First-principles data

Q: What does r²SCAN+U give for Ni5Ca2O8 in Immm?
A: The transport spin polarization for the optimal current direction is 0.0 %, the maximum altermagnetic spin splitting is 0.00 eV and the average altermagnetic (AM) splitting of opposite-spin bands is 0.000 eV.

Task: estimate the r²SCAN+U result for Cr2CsF6 in C2/m.
Answer: transport spin polarization for the optimal current direction 0.0 %, maximum altermagnetic spin splitting 0.00 eV, average altermagnetic (AM) splitting of opposite-spin bands 0.000 eV and E(lowest non-altermagnetic order) − E(lowest altermagnetic order) -8.2 meV per magnetic atom

Q: What does r2SCAN give for CrSbSe3 (chromium antimony triselenide) in Pnma?
A: The transport spin polarization for the optimal current direction is 0.0 %, the maximum altermagnetic spin splitting is 0.00 eV, the average altermagnetic (AM) splitting of opposite-spin bands is 0.000 eV and the E(lowest non-altermagnetic order) − E(lowest altermagnetic order) is -3.7 meV per magnetic atom.

Task: estimate the r²SCAN+U result for NiCrO5P in C2/c.
Answer: transport spin polarization for the optimal current direction 0.0 %, maximum altermagnetic spin splitting 0.00 eV, average altermagnetic (AM) splitting of opposite-spin bands 0.000 eV and E(lowest non-altermagnetic order) − E(lowest altermagnetic order) -2.8 meV per magnetic atom

Q: What does r²SCAN+U give for CrRb2Cl2F4 in I4/mmm?
A: The transport spin polarization for the optimal current direction is 0.0 %, the maximum altermagnetic spin splitting is 0.00 eV and the average altermagnetic (AM) splitting of opposite-spin bands is 0.000 eV.

Task: estimate the r²SCAN+U result for RuCoO4 in I4_1md.
Answer: transport spin polarization for the optimal current direction 0.0 %, maximum altermagnetic spin splitting 0.00 eV, average altermagnetic (AM) splitting of opposite-spin bands 0.000 eV and E(lowest non-altermagnetic order) − E(lowest altermagnetic order) -374.7 meV per magnetic atom

Q: What does r²SCAN+U give for vanadium dioxide(M1) in P2_1/c?
A: The transport spin polarization for the optimal current direction is 0.0 %, the maximum altermagnetic spin splitting is 0.00 eV, the average altermagnetic (AM) splitting of opposite-spin bands is 0.000 eV and the E(lowest non-altermagnetic order) − E(lowest altermagnetic order) is -24.7 meV per magnetic atom.

Q: What does r2SCAN give for AlFeTi in Ama2?
A: The transport spin polarization for the optimal current direction is 0.0 %, the maximum altermagnetic spin splitting is 0.00 eV, the average altermagnetic (AM) splitting of opposite-spin bands is 0.000 eV and the E(lowest non-altermagnetic order) − E(lowest altermagnetic order) is -22.3 meV per magnetic atom.